* CsBH4 (P42/nmc): r²SCAN m* of holes parallel to the (001) plane 3.2 m_e, hole effective mass along [001] 5.2 m_e
* Ca6P2NBr3 (C2/m): r2SCAN+rVV10 m_h* along b 2.6 m_e, hole effective mass along [100] 2.7 m_e, out-of-plane hole effective mass (⊥ ab) 45 m_e
* C14H26Cl4Hg2N2O4P2S2 (P-1): r2SCAN+rVV10 hole mass 3° off [101] 3.3 m_e, hole effective mass at 23° from the a axis 28 m_e
* NpBr4Cl2 (P-1): r2SCAN+rVV10 hole effective mass at 10° from the normal to the ac plane 1.9 m_e, hole mass 10° off [10−1] 6.9 m_e, hole mass 5° off [101] 16 m_e